Calculated properties

At the r2SCAN+SOC level, CoPtGeSi (Pmc21) shows an electronic DOS in a window of about ±0.4 eV centered on the Fermi energy of 0.241 states/eV per atom.
At the HSE level, the (100) surface of Ba2NiB2O6 (C2/m) (film 12.3 angstroms in thickness) shows a maximum local spin moment of 1.776 μ_B.